First-principles data

We ran LDA on Sb substituting for Te (3-fold site) in a sheet of GeBi2Te4 (1 in 16) (remark: doubtful) and found that its total spin moment per cell is 0.397 μ_B and its highest spin magnetic moment among all atomic sites is 0.078 μ_B.

We ran r²SCAN on the (010) surface of Ge5Si (Imm2) (18.2 Å film, hydrogen-capped) (remark: doubtful: it includes the strain energy of another functional's geometry) and found that its γ (relative to bulk and molecular H$_{2}$) is 0.357 J/m2.

We ran PET-OMAD-S (machine-learned potential) on a S atom occupying an As lattice site (site 1 of 2) in In$_{4}$PAs$_{3}$ (Pmm2, #25) (substituted fraction x = 1/12) and found that its ΔE$_{sub}$ is -0.6 eV.

When TlBiCl$_{4}$ (010) (Cmmm, #65) (t$_{film}$ = 5.1 Å) is calculated with LDA, the CBM depth below vacuum is 4.4 eV.

When the (001) surface of Ta3Ge2Si4 (C2) (13.3 Å film) is calculated with PBE, the average distance from each atom to its closest neighbor is 2.602 angstrom, the slab thickness between the outermost nuclei is 11.66 angstrom and the separation of the closest pair of atoms is 2.523 angstrom.

When a Co atom occupying a Ni lattice site in NiSi$_{2}$ (Fm$\bar{3}$m, #225) (substituted fraction x = 1/8) is calculated with PBE, the ΔE$_{sub}$ is -0.6 eV.

We ran PBE on FeCoAs$_{2}$ (100) (Pmn2$_{1}$, #31) (t$_{film}$ = 6.8 Å) (remark: doubtful: it includes the strain energy of another functional's geometry) and found that its γ$_{surf}$ is 1.9 J/m2.

We ran PBE+D3(BJ) on Se substituting for P in zinc-blende AlP (F-43m) (1 in 27) (remark: doubtful: it includes the strain energy of another functional's geometry) and found that its ΔE$_{sub}$ is 0.4 eV.

We ran HSE06 on MnCdV2O7 (C2) (remark: doubtful: it includes the strain energy of another functional's geometry) and found that its E$_{mix}$ (ref. Mn$_{2}$V$_{2}$O$_{7}$ and Cd$_{2}$V$_{2}$O$_{7}$, both C2/m) is -2.578 meV atom⁻¹.

When VCoNiSi$_{6}$ (100) (I4mm, #107) (t$_{film}$ = 3.6 Å) is calculated with PBE, the workfunction is 4.6 eV.

When a Hf atom occupying a Ti lattice site in δ-TiH$_{2}$ (Fm$\bar{3}$m, #225) (substituted fraction x = 1/16) is calculated with LDA, the N(E) within ~0.4 eV of E$_{F}$ is 0.468 states/eV per atom.

When a neutral Si-site vacancy (site 3 of 4) in HfTiSi$_{4}$ (Amm2, #38) (cell size N$_{atoms}$ = 30) is calculated with revTPSS, the N(E) within ~0.4 eV of E$_{F}$ is 0.297 states/eV per atom.

We ran revPBE+D3(BJ) on a neutral Mg-site vacancy in MgCd$_{2}$O$_{3}$ (P$\bar{3}$m1, #164) (cell size N$_{atoms}$ = 24) and found that its computed width of the largest electronic gap close to E$_{F}$ is 0.298 eV and its computed energy separation between the highest filled and lowest empty states is 0.000 eV.

When Sn$_{2}$PbGe$_{3}$Si$_{4}$ (Pm, #6) is calculated with PET-MAD-S 1.6 (machine-learned potential), the compression modulus is 60 GPa.

When orthorhombic CdP$_{2}$ (010) (t$_{film}$ = 5.5 Å) is calculated with PBE+D3(BJ), the ionization potential (IP) is 4.5 eV.

When the neutral O self-interstitial in Li$_{2}$Si$_{2}$O$_{5}$ (Ccc2, #37) (36-site supercell, all Δμ = 0 relative to the elemental phases) is calculated with SevenNet-0 (machine-learned potential), the E$_{f}$ is 1.8 eV.

When a neutral K-site vacancy (6-fold site) in K$_{5}$Te$_{3}$ (I4/m, #87) (cell size N$_{atoms}$ = 32) is calculated with PBE, the total spin moment per cell is 1 μ_B and the highest spin magnetic moment among all atomic sites is 0.165 μ_B.

When CoNiSi$_{2}$ (010) (Pmn2$_{1}$, #31) (t$_{film}$ = 10.4 Å) is calculated with PBE, the computed VBM–CBM gap is 0.0 eV.

When a neutral O-site vacancy (next to 2 Ir and 1 Ru) in RuIrO$_{4}$ (Cmmm, #65) (24-atom supercell at -1.5% (100) epitaxial strain, {110} in tetragonal indexing) is calculated with PBEsol, the average outward displacement of the defect's nearest neighbors is -0.120 angstrom and the largest displacement of a host atom is 0.160 angstrom.

When a 2D form of NbW$_{3}$Te$_{6}$S$_{2}$ is calculated with r²SCAN, the workfunction is 5.0 eV.

When the (001) surface of Ta2NbC3 (Immm) (14.3 Å film) is calculated with LDA, the N(E) within ~0.2 eV of E$_{F}$ is 0.434 states/eV per atom.

We ran SevenNet-l3i5 (machine-learned potential) on Ni$_{2}$Pd$_{2}$Pt$_{2}$Si$_{3}$ (Amm2, #38) (remark: doubtful: it relaxed to a cell whose proportions differ from the given one's by over 8%) and found that its isotropic aggregate V$_{S}$ is 1.889 km s⁻¹ and its θ$_{D}$ from elastic constants is 265.1 K.

We ran PBEsol on a N atom occupying an O lattice site in cubic SrTiO$_{3}$ (doped with 4.17% nitrogen) and found that its total spin moment per cell is 1 μ_B and its highest spin magnetic moment among all atomic sites is 0.442 μ_B.

We ran PBEsol on SrSi$_{2}$ (11$\bar{2}$0) (P$\bar{3}$m1, #164) (t$_{film}$ = 5.9 Å) (remark: doubtful) and found that its N(E) within ~0.2 eV of E$_{F}$ is 0.527 states/eV per atom.